Formula & Symmetry & System & Functional & Remark & Result \\
\hline
antiparallel-stacked HfS$_2$ bilayer in the AbC AcB configuration & - & sites lettered from the bottom, anions in capitals, doped by two symmetric gates, carriers at 300 K, atoms held fixed & rev-vdW-DF2 & not checked against measurements & share of the carriers on layer 1 from the bottom with 0.3×10¹³ electrons per cm² 0.29; share of the carriers on layer 2 from the bottom with 0.3×10¹³ electrons per cm² 0.71; share of the carriers on layer 1 from the bottom with 1×10¹³ electrons per cm² 0.38; share of the carriers on layer 2 from the bottom with 1×10¹³ electrons per cm² 0.62; share of the carriers on layer 1 from the bottom with 3×10¹³ electrons per cm² 0.45; share of the carriers on layer 2 from the bottom with 3×10¹³ electrons per cm² 0.55 \\
bare W(110) slab & - & (dimethylamino)dimethyl(3,3,3-trifluoropropyl)silane adsorbed, 1.13 nm² cell & transition-state theory on r2SCAN+rVV10 & - & Arrhenius activation energy of molecular desorption (250 °C) 1.50 eV; log10 of the prefactor of molecular desorption in s⁻¹ (250 °C) 20.1; log10 of the rate constant of molecular desorption in s⁻¹ (150 °C) 2.3; log10 of the rate constant of molecular desorption in s⁻¹ (250 °C) 5.7; log10 of the rate constant of molecular desorption in s⁻¹ (350 °C) 8.0; log10 of the rate constant of molecular desorption in s⁻¹ (450 °C) 9.6 \\
B1 MgO & - & (001) film clamped to the lattice of NbN, space group I4/mmm, pseudocubic axes a ≤ b, single domain at 0 K and fixed strain & DFT-PBEsol & not checked against measurements; r2SCAN+rVV10 misses the rise in permittivity seen in real (Be,Mg)O films & mean static permittivity 14.6; static permittivity normal to the film 7.49; static permittivity along a 18.2; static permittivity along b 18.2; static permittivity along c 7.49 \\
the gas-phase ion-pair formation e⁻ + InMe2(SiCl3) → InMe2⁺ + SiCl3⁻ + e⁻ & - & - & ωB97M-V//ωB97X-D3(BJ) & not checked against measurements & thermochemical threshold energy at 0 K 5.66 eV \\
S at the Σ11 (332)[1-10] symmetric tilt grain boundary in fcc Cu & - & interstitial, 0.83 solute atoms per nm² & LAK + Landauer transport & the same calculation in r2SCAN missed its lab check on pure metals' clean boundaries; may not be converged & specific resistance added to the clean boundary's 0.099 fΩ m²; specific resistance 0.285 fΩ m²; mean electron reflection probability 24.2 %; Landauer conductance per area 0.8486 ×10¹⁵ S/m² \\
amorphous In-Ga-Zn-O (In:Ga:Zn = 3:1:1) & - & O atom (bonded to 2 In and 2 Ga; 3.98 Å from the defect) at interstitial H (charge -1; as a hydroxyl; nearest metals In at 2.7 Å, In at 2.7 Å, In at 2.9 Å, In at 3.0 Å and Ga at 3.0 Å) & DFT-r2SCAN & not checked against measurements; a learned potential made the glass; metals trap two of the electrons, and in HSE06 such forms are almost never as stable as charge +1; without the cell's charged background, about 0.2 eV higher per unit of positive charge; with the core hole its sign may differ & initial-state O 1s binding-energy shift (relative to its element's mean in the defect-free film) 0.24 eV; initial-state O 1s binding-energy shift (relative to the same atom without the defect) 0.28 eV \\
amorphous In-Ga-Zn oxide (In:Ga:Zn = 10:1:1) & - & In atom (neighbours O at 2.10, 2.12, 2.18, 2.22, 2.28 and 2.43 Å; nearest metal Zn at 3.14 Å), defect-free, quenched sample 3 & DFT-r2SCAN & not checked against measurements; a learned potential made the glass & initial-state In 1s binding-energy shift (relative to its element's mean in the defect-free film) 0.04 eV \\
underdense amorphous InGaZnO$_4$ of density 5.53 g/cm³ & - & O atom (bonded to 3 In and 1 Zn at 1.91 to 2.52 Å), defect-free, quenched sample 6 & DFT-r2SCAN & such values missed their lab check; a learned potential made the glass & quadrupole coupling C_Q of ¹⁷O 3.83 MHz; field-gradient asymmetry η 0.24 \\
Si-C cleavage by OH⁻(aq) in SiF$_3$-CH(SiH$_3$)$_2$ (cluster model for SiC or SiCO) & - & 3 further explicit waters, etchant at 1 mol/L, associative path & ωB97M-V/SMD//B3LYP-D4 & this method missed its lab check; the change with temperature is unreliable & Gibbs energy barrier at 80 °C (largest rise from the reactants or any minimum reached first) 126.2 kJ/mol; log10 of the Eyring rate per bond in s⁻¹ (80 °C, 1 mol/L of etchant) -5.8 \\
pair of neutral Ti atoms in vacuum & - & lowest electronic state found, spin-unrestricted & scalar-relativistic r2SCAN & - & net number of unpaired spins (0.2 Å apart) 0.00; net number of unpaired spins (0.25 Å apart) 0.00; net number of unpaired spins (0.3 Å apart) 0.00; net number of unpaired spins (0.35 Å apart) 0.00; net number of unpaired spins (0.4 Å apart) 0.00; net number of unpaired spins (0.45 Å apart) 0.00 \\
the gas-phase dissociative electron attachment e⁻ + Ta(NtBu)H → TaH⁻ + NtBu & - & - & CCSD(T)//ωB97X-D3(BJ) & not checked against measurements; a ground state's spin is unsure; lacks the spin-orbit correction & thermochemical threshold energy at 0 K 5.40 eV \\
cubic Al & Fm-3m, #225 & free-standing [110] nanowire (d = 1.47 nm), 30 atoms per repeat & DFT-r2SCAN & this method missed its lab check on elements' work functions & work function 4.22 eV \\
beta-Si$_3$N$_4$ & - & magnesium replacing silicon neighboring carbon replacing silicon, charge 0 & DFT-r2SCAN & - & Bader charge of N (one atom 0.8 Å from the defect's centre) -1.81 e; Bader charge of N (one atom 2.0 Å from the defect's centre) -1.86 e; Bader charge of N (one atom 2.4 Å from the defect's centre) -2.28 e; Bader charge of Si (one atom 2.5 Å from the defect's centre) 3.08 e; Bader charge of N (one atom 2.5 Å from the defect's centre) -1.51 e; Bader charge of Si (one atom 2.6 Å from the defect's centre) 3.07 e \\
the Σ29 (423)[11-2] symmetric tilt grain boundary in fcc Au & - & - & DFT-r2SCAN & not checked against measurements & work of separation to the crystal's plain, relaxed faces 1.60 J/m²; work of cleaving the perfect crystal on the boundary's planes 1.96 J/m² \\
the reaction MoBr* + H* → Mo* + HBr* on Si-terminated Mo5Si3(110) & - & - & harmonic transition-state theory on RPBE//rev-vdW-DF2 & the saddle is mainly another motion than the bond's breaking & log10 of the forward rate constant in s⁻¹ (200 °C, per site at unit coverages) -9.3; log10 of the forward rate constant in s⁻¹ (300 °C, per site at unit coverages) -5.0; log10 of the forward rate constant in s⁻¹ (400 °C, per site at unit coverages) -2.0; log10 of the backward rate constant in s⁻¹ (300 °C, per site at unit coverages) 13.1 \\
O + Ne system (two neutral atoms in free space) & - & lowest electronic state found & scalar-relativistic r2SCAN & - & highest occupied orbital energy (2.2 Å apart) -7.78 eV; highest occupied orbital energy (2.4 Å apart) -7.84 eV; highest occupied orbital energy (2.6 Å apart) -7.88 eV \\
interstitial H near the interface of amorphous HfO2 on amorphous Al2O3 & - & 4.6 Å into the amorphous Al2O3 from interface 2, bonded to 1 O at charge +1, bonded to 2 Al at charge -1 & TASK & one site in one model; shallow levels aren't counted & stable charge with the Fermi level at the VBM of amorphous HfO2 1 e; stable charge with the Fermi level at the CBM of amorphous HfO2 -1 e \\
amorphous In-Ga-Zn-O (In:Ga:Zn = 1:3:2) & - & O atom (bonded to 3 In and 1 Zn; 3.36 Å from the defect) at an O vacancy (charge +2; the missing O was bonded to 1 In, 1 Ga and 1 Zn; nearest metals In at 2.4 Å, Zn at 2.4 Å, Ga at 3.2 Å, Ga at 3.3 Å and In at 3.4 Å) & HSE06 on r2SCAN geometries & such values missed their lab check; a learned potential made the glass; includes a lasting rearrangement of the glass & quadrupole coupling C_Q of ¹⁷O -3.57 MHz \\
OH-terminated amorphous SiO$_2$ (4.1 OH nm⁻²) & - & reaction O-H* + Ru(C6H6)(chd) → O-Ru(C6H6)(chd·H)* (Ru(C6H6)(chd) = (benzene)(1,3-cyclohexadiene)ruthenium) at a full inhibitor layer of bis(dimethylamino)dimethylsilane (bound by SiMe2(NMe2)2 + H* → SiC4H12N* + C2H7N; 2.1 per nm²), less one molecule per cell,, 1.45 nm² cell & rev-vdW-DF2//r2SCAN+rVV10 & not checked against measurements; one patch of a glass that a learned potential made; the reference layer relaxed to a lower form; the slab has a lower form & reaction energy (from the separated reactants to the adsorbed products) -0.12 eV \\
OH-terminated amorphous HfO$_2$ (6.7 OH nm⁻²) & - & reaction O-H* + HfCp(NMe2)3 → O-Hf(C5H5)(NMe2)2* + HNMe2 (HfCp(NMe2)3 = (cyclopentadienyl)tris(dimethylamido)hafnium) at a full inhibitor layer of trichloro(propyl)silane (bound by Si(nPr)Cl3 + H* → SiC3H7Cl2* + HCl; 2.5 per nm²), less one molecule per cell,, 1.19 nm² cell & ωB97M-V//r2SCAN+rVV10 & not checked against measurements; a surface atom is drawn up, over an unknown barrier; one patch of a glass that a learned potential made & reaction energy (from the separated reactants to the adsorbed products) -0.77 eV; reaction energy (from the separated reactants to the separated products) -0.11 eV \\
substitutional hydrogen on an oxygen site, H_O, in amorphous indium gallium zinc oxide (In:Ga:Zn = 3:1:2) & - & mean over sites, Fermi level at the conduction band minimum, against ½O2 and ½H2 & DFT-HSE06 & a learned potential made the glass; not checked against measurements & formation energy (charge +1) 2.74 eV \\
Ru(0001), with a quarter layer of O in hcp hollows (2×2) & - & C atom (in C4F5; bonded to F and C, and to O of the surface) of reacted hexafluorobutadiene (split into F (on Ru) and C4F5 (on O and Ru)), coverage 0.99 per nm² & r2SCAN+rVV10 & other products may be lower & bond length C-F 1.31 Å; bond length C-C 1.49 Å; bond length C-O (to the surface) 1.22 Å; height above the adsorbate-free surface's top heavy atom 1.5 Å \\
fcc Rh(111)/TiN(001)/fcc Rh(111) junction with 4 atomic layers of rock-salt TiN & - & listed from the bottom up, matched at 16:11:16 surface cells, strained by up to 1.6%, each crystal's close-packed rows turned from the last one's by 4° then 4°, the two leads twinned & PBEsol + Landauer transport & the same calculation in r2SCAN missed its lab check on sharp joins of pure metals; an idealized interface & specific resistance 2.37 fΩ m²; mean electron reflection probability 84.0 %; Landauer conductance per area 0.3547 ×10¹⁵ S/m² \\
free-standing (110) slab of tetragonal (P42/nmc) ZrO$_2$ with 2 cation layers & - & indexed on a 3.6 × 3.6 × 5.2 Å cell, with 2 × (O replaced by 2 F) on each face per 26 Å² cell & PBEsol on r2SCAN+rVV10 geometries & not checked against measurements & energy of the crystal that it was cut from relative to the bulk monoclinic (P21/c) phase 78.7 meV per cation \\
amorphous SiC:H dielectric whose H atomic fraction is 42% (represented by Si$_{40}$C$_{44}$H$_{60}$) & - & reaction Si-Si + H2O → Si-OH + H-Si of one molecule with one Si-Si bond, at one 2.41 Å bond picked as typical, with the attacked Si bonded to 3 C and 1 Si, and the leaving Si to 3 C and 1 Si at angles of 100°, 104° and 118° to the bond & r2SCAN+rVV10 & not checked against measurements; the glass is a bond-switching model & energy of the molecule beside the bond before it reacts (relative to the free gas and the empty glass) -0.02 eV \\
strontium-doped wurtzite Zn$_{0.67}$Mg$_{0.33}$O (8.33% of cation sites) & - & stress-free, one quasi-random Zn28Mg16Sr4O48 cell, single domain & r2SCAN+rVV10 & - & clamped-ion piezoelectric constant e33 -0.45 C/m²; internal-strain part of the piezoelectric constant e33 2.01 C/m²; clamped-ion elastic constant C33 269 GPa \\
gaseous Ag(Me-amd)⁻ & - & doublet, rearranged, anion of: (N,N'-dimethylacetamidinato)silver & ωB97X-D3(BJ) & - & shortest Ag-N distance 2.230 Å \\
aqueous conversion of [ReO3(HO2)(H2O2)(H2O)] (distorted octahedral, singlet, ligand bound by 1 O and 1 OH, protonated at O ×2 and coordinated O) to [ReO2(HO2)(O2)] (trigonal bipyramidal, singlet, ligand bound by 3 O, protonated at O) & - & balanced by liquid water; ligand, in any protonation state: peroxide & LC-ωPBE-D3(BJ)/SMD//B3LYP-D4 with no outer waters & not checked against measurements & standard Gibbs energy change at 25 °C -22.9 kJ/mol \\
amorphous In-Ga-Zn oxide (In:Ga:Zn = 5:1:3) & - & H atom (of a hydroxyl; nearest O at 0.982 and 1.91 Å; its O has In at 2.24 Å (which has 6 O), In at 2.31 Å (5 O), In at 2.33 Å (6 O)) at interstitial H (charge -1; as a hydroxyl; nearest metals In at 2.4 Å, In at 2.6 Å, In at 2.6 Å, Ga at 2.7 Å and In at 3.0 Å) & DFT-r2SCAN & such values missed their lab check, which had only other elements; a learned potential made the glass; the structure isn't a minimum in HSE06; it may ionize in a larger cell; metals trap two of the electrons, and in HSE06 such forms are almost never as stable as charge +1 & quadrupole coupling C_Q of ²H 0.247 MHz; field-gradient asymmetry η 0.02 \\
gaseous Co(Me-amd)2 & - & Me-amd: N,N'-dimethylacetamidinate & PBE0-D3(BJ) & a ground state's spin is unsure & dipole moment 0.02 D; HOMO energy -5.33 eV; calculated HOMO-LUMO gap 5.08 eV; zero-point energy 685.8 kJ/mol; standard entropy at 298 K 592 J/(mol K) \\
reaction Hhfac* → hfac* + H* on Rh(211) & - & Hhfac: hexafluoroacetylacetone (enol), hfac: hexafluoroacetylacetonate & harmonic transition-state theory on rev-vdW-DF2 & this method missed its lab check on barriers & log10 of the forward rate constant in s⁻¹ (200 °C) 5.7; log10 of the forward rate constant in s⁻¹ (300 °C) 7.1; log10 of the forward rate constant in s⁻¹ (400 °C) 8.0; log10 of the backward rate constant in s⁻¹ (300 °C, per site at unit coverages) 4.4; log10 of the reaction probability per collision from the gas (300 °C) 0.0 \\
rutile SnO$_2$ & P4$_2$/mnm, #136 & tin–oxygen divacancy, charge -1, spin 1/2, about C1 symmetry & PBEsol on HSE06 geometries & - & net spin on all the O atoms 1.02 electrons; net spin on all the Sn atoms -0.02 electrons \\